Calculated properties

PET-MAD, on a structure that it relaxed and DFT didn't predicts that the (10-11) face of MgRh6As4 (P-6m2) has a ΔE_ads of N* (MLFF energy, MLFF-optimised geometry) of 0.90 eV, a ΔE_ads of O* (MLFF energy, MLFF-optimised geometry) of 0.25 eV and a MLIP adsorption energy difference (N minus O) at MLIP-optimized geometries of 0.65 eV.